Task: estimate the r²SCAN result for Sr8IrGa2 [C2/m].
Answer: enthalpy of formation -0.19 eV atom⁻¹

Task: estimate the r²SCAN result for Au<sub>7</sub>Ag<sub>4</sub>Pt [P-1].
Answer: enthalpy of formation -0.05 eV atom⁻¹

Task: estimate the r²SCAN result for Zn<sub>4</sub>Ag<sub>2</sub>Pd<sub>2</sub>Ba<sub>3</sub> [P-3m1].
Answer: enthalpy of formation -0.30 eV atom⁻¹

Q: What does r2SCAN+rVV10 give for Hg<sub>3</sub>Tl<sub>10</sub>Cl<sub>16</sub> [I4/m]?
A: The enthalpy of formation is -1.11 eV atom⁻¹.

Task: estimate the r2SCAN+U result for Mn<sub>2</sub>TbBaO<sub>6</sub> [P2<sub>1</sub>/c].
Answer: enthalpy of formation -2.75 eV atom⁻¹

Q: What does r²SCAN give for Ni<sub>2</sub>V<sub>4</sub>N [Fd-3m]?
A: The enthalpy of formation is -0.62 eV atom⁻¹.

Task: estimate the r2SCAN+rVV10 result for GdCCl [C2/m].
Answer: enthalpy of formation -1.50 eV atom⁻¹

Task: estimate the r2SCAN+U result for Ni<sub>2</sub>LiAtO<sub>6</sub> [R3].
Answer: enthalpy of formation -0.97 eV atom⁻¹

Task: estimate the r2SCAN+U result for CoLiK<sub>2</sub>F<sub>6</sub> [Immm].
Answer: enthalpy of formation -2.81 eV atom⁻¹

Q: What does r²SCAN give for La2Pt3 [Fdd2]?
A: The enthalpy of formation is -1.16 eV atom⁻¹.

Q: What does r²SCAN give for GaRh<sub>4</sub>Mg<sub>2</sub>Ge [P4/mmm]?
A: The enthalpy of formation is -0.71 eV atom⁻¹.

Q: What does r2SCAN+U give for Fe<sub>4</sub>MnSr<sub>5</sub>O<sub>10</sub> [Fmmm]?
A: The enthalpy of formation is -2.34 eV atom⁻¹.

Q: What does r²SCAN give for AuWTi<sub>2</sub> [P4/mmm]?
A: The enthalpy of formation is -0.29 eV atom⁻¹.

Task: estimate the r2SCAN+U result for V<sub>2</sub>MnAgO<sub>7</sub> [C2].
Answer: enthalpy of formation -1.99 eV atom⁻¹

Q: What does r²SCAN give for AuRh<sub>2</sub>La<sub>2</sub>Si<sub>3</sub> [Amm2]?
A: The enthalpy of formation is -1.06 eV atom⁻¹.

Task: estimate the r²SCAN result for CuAgAs2O6 [No. 15].
Answer: enthalpy of formation -0.95 eV atom⁻¹